Computed values

## rutile hafnia
r2SCAN meta-GGA results
energy spacing of the two uppermost valence bands: 0.41 eV